Calculated properties

Q: What does PBEsol give for BaPb2AuO6 (Cmmm) (wavelength: 633, thickness: 200)?
A: The lowest plasma energy Ep over electric-field directions is 1.03 eV, the photon-energy span of the optically clear window above the lowest-lying plasmon mode is 0.33 eV, the reflectance at 633 nm is 24 %, the plasmonic FOM (−Re ε/Im ε) at 633 nm is 0.00, the CIE L* is 56 and the red–green coordinate a* is 1.

Q: What does HSE06 give for SrCaO2 (I41/amd)?
A: The volume per atom is 15.5 A^3/atom.

Q: What does at 0 K, r2SCAN give for NaHfReH6 (F-43m)?
A: The largest clamped electro-optic coefficient is 13.08 pm/V, the largest product of refractive index cubed and clamped Pockels coefficient is 269.7 pm/V and the best-direction ratio of clamped n³r to the dielectric constant along the field is 13.47 pm/V.

Q: What does r2SCAN+rVV10 give for LiBaBr3 (Ama2)?
A: The formation energy is -2.21 eV atom⁻¹.

Q: What does vdW-DF3-opt2 give for K3HTe (Pm-3m)?
A: The volume per atom is 29.4 A^3/atom.

Experiment gives LiSi (I41/a) a density of 1.852 g/cm³.
Q: What does r2SCAN give for LiSi (I4_1/a)?
A: The ρ_calc is 1.87 g/cm3, the energy relative to competing phases is -8 meV/atom, the atomisation energy per atom is 3.33 eV atom⁻¹ and the density of states at the Fermi level is 0.01 per eV per atom.

Task: estimate the linear response in r2SCAN result for Ir2As (Fm-3m).
Answer: λep 0.22

Q: What does HSE06 give for Mg2SnAs2 (P-3m1)?
A: The volume per atom is 23.7 A^3/atom.

Q: What does HSE06 give for AuCrS4 (P2/m)?
A: The computed smallest direct gap is 1.39 eV and the ρ_calc is 5.34 g/cm3.

Q: What does r2SCAN+rVV10 give for MgIn2Te3 (Cmcm)?
A: The ρ_calc is 5.59 g/cm3, the energy relative to competing phases is 115 meV/atom and the atomisation energy per atom is 2.96 eV atom⁻¹.

Task: estimate the r2SCAN, from the optical spectrum result for Mg2Pd9Pb (I4mm).
Answer: ωp,intra 3.33 eV

Q: What does r2SCAN give for LiGa2SbO6 (R3)?
A: The electron effective mass is 0.33 mₑ.

Q: What does r2SCAN+D4 with independent particles and r2SCAN+D4's gap, where absorption reaches 1 per μm give for Ge2Sb2Te5 (R-3m) (remark: by direct transitions alone, 0.12 eV above the indirect gap)?
A: The photon energy at α = 1 × 10⁴ cm⁻¹ is 0.52 eV.

Task: estimate the r2SCAN, of the electrons alone, at long wavelengths result for ZrTi2S6 (C2/m).
Answer: birefringence Δn 1.327 and refractive index 3.498

Task: estimate the HSE06 result for Cu2In3Si6As9 (P1).
Answer: computed smallest direct gap 1.39 eV, ρ_calc 4.82 g/cm3 and energy relative to competing phases 33 meV/atom

Q: What does r2SCAN+rVV10 give for Na2CdSe2 (Ibam)?
A: The net spin moment is 0.00 μ_B/atom.